Computed values

r2SCAN ΔSCF predicts that an In atom (neighbours O at 2.07, 2.09, 2.19, 2.20 and 2.21 Å; nearest metal In at 3.23 Å; 2.36 Å from the defect) at an O vacancy (charge +2; the missing O was bonded to 1 In, 2 Ga and 1 Zn; nearest metals Ga at 2.3 Å, In at 2.4 Å, Ga at 2.5 Å, Ga at 2.8 Å and Zn at 2.9 Å) in amorphous InGaZnO4 (remark: not checked against measurements; a learned potential made the glass; without the cell's charged background, about 0.2 eV higher per unit of positive charge) has an In 3d chemical shift in binding energy, referenced to the average of all In sites in the defect-free film of 0.50 eV.